Simulation summary

Task: estimate the r2SCAN meta-GGA result for Cu2InGaS4 (I-42m, #121).
Answer: maximum longitudinal piezoelectric coefficient e_33* 0.22 C/m2, effective d_33 along the optimum direction 2.5 pC/N, highest shear-mode piezoelectric charge coefficient 5.4 pC/N, magnitude of the piezoelectric charge constant under hydrostatic pressure 0.0 pC/N, maximum longitudinal piezoelectric voltage coefficient 26.1 mV m/N and highest electromechanical coupling constant K² (thickness mode) 0.4 %

Task: estimate the r2SCAN meta-GGA result for Cu2HgSiSe2S2 (C2, #5).
Answer: maximum longitudinal piezoelectric coefficient e_33* 0.43 C/m2, effective d_33 along the optimum direction 5.3 pC/N, highest shear-mode piezoelectric charge coefficient 13.5 pC/N, magnitude of the piezoelectric charge constant under hydrostatic pressure 0.9 pC/N, maximum longitudinal piezoelectric voltage coefficient 40.3 mV m/N and highest electromechanical coupling constant K² (thickness mode) 1.1 %

Q: What does r2SCAN meta-GGA give for Cu3NbSeS3 (R3m)?
A: The maximum longitudinal piezoelectric coefficient e_33* is 0.14 C/m2, the effective d_33 along the optimum direction is 3.2 pC/N, the highest shear-mode piezoelectric charge coefficient is 5.5 pC/N, the magnitude of the piezoelectric charge constant under hydrostatic pressure is 0.6 pC/N, the maximum longitudinal piezoelectric voltage coefficient is 53.1 mV m/N and the highest electromechanical coupling constant K² (thickness mode) is 0.4 %.

Q: What does r2SCAN+rVV10 and r2SCAN give for La3Au3Bi4 (I-43d, #220)?
A: The maximum longitudinal piezoelectric coefficient e_33* is 0.45 C/m2, the effective d_33 along the optimum direction is 5.5 pC/N, the highest shear-mode piezoelectric charge coefficient is 9.5 pC/N, the magnitude of the piezoelectric charge constant under hydrostatic pressure is 0.0 pC/N, the maximum longitudinal piezoelectric voltage coefficient is 18.1 mV m/N and the highest electromechanical coupling constant K² (thickness mode) is 0.5 %.

Q: What does r2SCAN+U and HSE06 give for SrCaMnGaO5 (C2, #5)?
A: The maximum longitudinal piezoelectric coefficient e_33* is 0.95 C/m2, the effective d_33 along the optimum direction is 6.0 pC/N, the highest shear-mode piezoelectric charge coefficient is 9.3 pC/N, the magnitude of the piezoelectric charge constant under hydrostatic pressure is 1.3 pC/N, the maximum longitudinal piezoelectric voltage coefficient is 42.4 mV m/N and the highest electromechanical coupling constant K² (thickness mode) is 2.8 %.

Q: What does r2SCAN+rVV10 and r2SCAN give for SrCaP2 (P-62m, #189)?
A: The maximum longitudinal piezoelectric coefficient e_33* is 0.10 C/m2, the effective d_33 along the optimum direction is 1.7 pC/N, the highest shear-mode piezoelectric charge coefficient is 3.5 pC/N, the magnitude of the piezoelectric charge constant under hydrostatic pressure is 0.0 pC/N, the maximum longitudinal piezoelectric voltage coefficient is 20.1 mV m/N and the highest electromechanical coupling constant K² (thickness mode) is 0.1 %.

Q: What does r2SCAN+U and HSE06 give for In7IrVO8 (F-43m, #216)?
A: The maximum longitudinal piezoelectric coefficient e_33* is 0.47 C/m2, the effective d_33 along the optimum direction is 6.5 pC/N, the highest shear-mode piezoelectric charge coefficient is 11.3 pC/N, the magnitude of the piezoelectric charge constant under hydrostatic pressure is 0.0 pC/N, the maximum longitudinal piezoelectric voltage coefficient is 39.8 mV m/N and the highest electromechanical coupling constant K² (thickness mode) is 0.8 %.

Task: estimate the r2SCAN+rVV10 and r2SCAN result for In2Se3 (I41md).
Answer: maximum longitudinal piezoelectric coefficient e_33* 0.15 C/m2, effective d_33 along the optimum direction 5.2 pC/N, highest shear-mode piezoelectric charge coefficient 11.2 pC/N, magnitude of the piezoelectric charge constant under hydrostatic pressure 2.0 pC/N, maximum longitudinal piezoelectric voltage coefficient 80.2 mV m/N and highest electromechanical coupling constant K² (thickness mode) 0.9 %

Q: What does r2SCAN+U and HSE06 give for ZnCoCr4O8 (F-43m, #216)?
A: The maximum longitudinal piezoelectric coefficient e_33* is 0.03 C/m2, the effective d_33 along the optimum direction is 0.1 pC/N, the highest shear-mode piezoelectric charge coefficient is 0.2 pC/N, the magnitude of the piezoelectric charge constant under hydrostatic pressure is 0.0 pC/N, the maximum longitudinal piezoelectric voltage coefficient is 1.7 mV m/N and the highest electromechanical coupling constant K² (thickness mode) is 0.0 %.

Q: What does r2SCAN+rVV10 and r2SCAN give for In3AsSe3 (Cm, #8)?
A: The maximum longitudinal piezoelectric coefficient e_33* is 0.26 C/m2, the effective d_33 along the optimum direction is 5.0 pC/N, the highest shear-mode piezoelectric charge coefficient is 9.4 pC/N, the magnitude of the piezoelectric charge constant under hydrostatic pressure is 3.4 pC/N, the maximum longitudinal piezoelectric voltage coefficient is 52.4 mV m/N and the highest electromechanical coupling constant K² (thickness mode) is 1.2 %.

Q: What does r2SCAN+rVV10 and r2SCAN give for Ag2ZnSnTeS3 (Cm, #8)?
A: The maximum longitudinal piezoelectric coefficient e_33* is 0.25 C/m2, the effective d_33 along the optimum direction is 5.8 pC/N, the highest shear-mode piezoelectric charge coefficient is 10.7 pC/N, the magnitude of the piezoelectric charge constant under hydrostatic pressure is 0.8 pC/N, the maximum longitudinal piezoelectric voltage coefficient is 58.3 mV m/N and the highest electromechanical coupling constant K² (thickness mode) is 0.7 %.

Task: estimate the r2SCAN+rVV10 and r2SCAN result for Bi3GaS6 (Cmc21, #36).
Answer: maximum longitudinal piezoelectric coefficient e_33* 1.43 C/m2, effective d_33 along the optimum direction 33.6 pC/N, highest shear-mode piezoelectric charge coefficient 78.9 pC/N, magnitude of the piezoelectric charge constant under hydrostatic pressure 13.0 pC/N, maximum longitudinal piezoelectric voltage coefficient 57.8 mV m/N and highest electromechanical coupling constant K² (thickness mode) 3.3 %

Q: What does r2SCAN meta-GGA give for Ba2Lu2O5 (Ima2, #46)?
A: The maximum longitudinal piezoelectric coefficient e_33* is 0.46 C/m2, the effective d_33 along the optimum direction is 4.2 pC/N, the highest shear-mode piezoelectric charge coefficient is 9.7 pC/N, the magnitude of the piezoelectric charge constant under hydrostatic pressure is 3.2 pC/N, the maximum longitudinal piezoelectric voltage coefficient is 33.2 mV m/N and the highest electromechanical coupling constant K² (thickness mode) is 1.1 %.

Task: estimate the r2SCAN+rVV10 and r2SCAN result for Ba3ThSe7 (Imm2).
Answer: maximum longitudinal piezoelectric coefficient e_33* 0.32 C/m2, effective d_33 along the optimum direction 7.9 pC/N, highest shear-mode piezoelectric charge coefficient 17.9 pC/N, magnitude of the piezoelectric charge constant under hydrostatic pressure 0.8 pC/N, maximum longitudinal piezoelectric voltage coefficient 73.3 mV m/N and highest electromechanical coupling constant K² (thickness mode) 1.3 %

Q: What does r2SCAN+rVV10 and r2SCAN give for Mg4Te3Se (R3m)?
A: The maximum longitudinal piezoelectric coefficient e_33* is 0.21 C/m2, the effective d_33 along the optimum direction is 4.9 pC/N, the highest shear-mode piezoelectric charge coefficient is 8.2 pC/N, the magnitude of the piezoelectric charge constant under hydrostatic pressure is 0.3 pC/N, the maximum longitudinal piezoelectric voltage coefficient is 75.8 mV m/N and the highest electromechanical coupling constant K² (thickness mode) is 1.0 %.

Task: estimate the r2SCAN+U and HSE06 result for InGaCr2O6 (R3, #146).
Answer: maximum longitudinal piezoelectric coefficient e_33* 0.78 C/m2, effective d_33 along the optimum direction 4.0 pC/N, highest shear-mode piezoelectric charge coefficient 5.7 pC/N, magnitude of the piezoelectric charge constant under hydrostatic pressure 1.1 pC/N, maximum longitudinal piezoelectric voltage coefficient 31.4 mV m/N and highest electromechanical coupling constant K² (thickness mode) 1.6 %

Q: What does r2SCAN meta-GGA give for Zn4Si2O7(OH)2·H2O (Imm2, #44)?
A: The maximum longitudinal piezoelectric coefficient e_33* is 0.67 C/m2, the effective d_33 along the optimum direction is 8.1 pC/N, the highest shear-mode piezoelectric charge coefficient is 8.4 pC/N, the magnitude of the piezoelectric charge constant under hydrostatic pressure is 3.0 pC/N, the maximum longitudinal piezoelectric voltage coefficient is 152 mV m/N and the highest electromechanical coupling constant K² (thickness mode) is 7.4 %.

Task: estimate the r2SCAN meta-GGA result for Ba3Lu4O9 (R32, #155).
Answer: maximum longitudinal piezoelectric coefficient e_33* 0.08 C/m2, effective d_33 along the optimum direction 0.4 pC/N, highest shear-mode piezoelectric charge coefficient 4.0 pC/N, magnitude of the piezoelectric charge constant under hydrostatic pressure 0.0 pC/N, maximum longitudinal piezoelectric voltage coefficient 2.3 mV m/N and highest electromechanical coupling constant K² (thickness mode) 0.0 %

Task: estimate the r2SCAN+rVV10 and r2SCAN result for AgIn4GaSe8 (P-42m).
Answer: maximum longitudinal piezoelectric coefficient e_33* 0.29 C/m2, effective d_33 along the optimum direction 6.9 pC/N, highest shear-mode piezoelectric charge coefficient 12.2 pC/N, magnitude of the piezoelectric charge constant under hydrostatic pressure 0.0 pC/N, maximum longitudinal piezoelectric voltage coefficient 68.7 mV m/N and highest electromechanical coupling constant K² (thickness mode) 1.4 %

Task: estimate the r2SCAN+rVV10 and r2SCAN result for Al3AsSe3 (Cm, #8).
Answer: maximum longitudinal piezoelectric coefficient e_33* 0.20 C/m2, effective d_33 along the optimum direction 2.7 pC/N, highest shear-mode piezoelectric charge coefficient 4.9 pC/N, magnitude of the piezoelectric charge constant under hydrostatic pressure 2.0 pC/N, maximum longitudinal piezoelectric voltage coefficient 35.8 mV m/N and highest electromechanical coupling constant K² (thickness mode) 0.6 %

Task: estimate the r2SCAN meta-GGA result for Ba2ZrTiN4 (P4mm, #99).
Answer: maximum longitudinal piezoelectric coefficient e_33* 0.95 C/m2, effective d_33 along the optimum direction 12.9 pC/N, highest shear-mode piezoelectric charge coefficient 13.5 pC/N, magnitude of the piezoelectric charge constant under hydrostatic pressure 3.4 pC/N, maximum longitudinal piezoelectric voltage coefficient 63.3 mV m/N and highest electromechanical coupling constant K² (thickness mode) 3.7 %

Task: estimate the r2SCAN+rVV10 and r2SCAN result for CuCd2GaSe4 (I-42m, #121).
Answer: maximum longitudinal piezoelectric coefficient e_33* 0.21 C/m2, effective d_33 along the optimum direction 3.8 pC/N, highest shear-mode piezoelectric charge coefficient 8.1 pC/N, magnitude of the piezoelectric charge constant under hydrostatic pressure 0.0 pC/N, maximum longitudinal piezoelectric voltage coefficient 37.3 mV m/N and highest electromechanical coupling constant K² (thickness mode) 0.4 %

Q: What does r2SCAN meta-GGA give for Li10B14O25Cl2 (F23)?
A: The maximum longitudinal piezoelectric coefficient e_33* is 0.14 C/m2, the effective d_33 along the optimum direction is 0.8 pC/N, the highest shear-mode piezoelectric charge coefficient is 1.3 pC/N, the magnitude of the piezoelectric charge constant under hydrostatic pressure is 0.0 pC/N, the maximum longitudinal piezoelectric voltage coefficient is 10.7 mV m/N and the highest electromechanical coupling constant K² (thickness mode) is 0.1 %.

Q: What does r2SCAN meta-GGA give for Na5Y4Si4O16F (I-4, #82)?
A: The maximum longitudinal piezoelectric coefficient e_33* is 0.15 C/m2, the effective d_33 along the optimum direction is 1.7 pC/N, the highest shear-mode piezoelectric charge coefficient is 6.8 pC/N, the magnitude of the piezoelectric charge constant under hydrostatic pressure is 0.0 pC/N, the maximum longitudinal piezoelectric voltage coefficient is 16.7 mV m/N and the highest electromechanical coupling constant K² (thickness mode) is 0.1 %.